First-principles data

According to DFT (PBE), an atomically thin sheet of B2PN (remark: doubtful: the cell and its end members may not have kept one structure) has an energy of mixing from BN and BP as such sheets of 403.2 meV/atom.